With DFT (PBEsol), we obtain for BaSr2Ca3Si2Cl4 (space group C2) (remark: doubtful: it relaxed to a cell whose proportions differ from the given one's by over 8%) an E_f of -1.4 eV/atom. Calculations on tetragonal BaVN2 (space group P4/nmm) with hybrid DFT (HSE06) yield an E_f of -0.9 eV/atom. With hybrid DFT (HSE06), we obtain for Hf2CN (space group I41/amd) (remark: doubtful: it includes the strain energy of another functional's geometry) an E_f of -1.5 eV/atom. With DFT-LDA, we obtain for tetragonal TaGeP (space group P4/nmm) (remark: doubtful: it includes the strain energy of another functional's geometry) an E_f of -0.5 eV/atom. Calculations on TaNbW6 (space group P4/mmm) with WC (remark: doubtful: it includes the strain energy of another functional's geometry) yield an E_f of -0.1 eV/atom. With optB88-vdW, we obtain for Cs2PoI6 (space group I4/m) an E_f of -1.3 eV/atom. With r²SCAN+SOC, we obtain for monoclinic In6AsP2Sb3 (space group C2/m) an E_f of -0.1 eV/atom. With PET-OMat-S (machine-learned potential), we obtain for cubic Ni4Mg3In5 (space group P-43m) an E_f of -0.1 eV/atom. Calculations on tetragonal TiMo2Ru3 (space group P4/mmm) with hybrid DFT (HSE06) (remark: doubtful: it includes the strain energy of another functional's geometry) yield an E_f of -0.2 eV/atom. With MACE-MPA-0 (machine-learned potential), we obtain for Na2LaBiSe4 (space group P2/m) an E_f of -1.3 eV/atom. Calculations on cubic V6IrGe (space group Pm-3) with SCAN yield an E_f of -0.5 eV/atom. With r²SCAN+SOC, we obtain for tetragonal NaAcPb2Se4 (space group I4/mmm) an E_f of -1.3 eV/atom.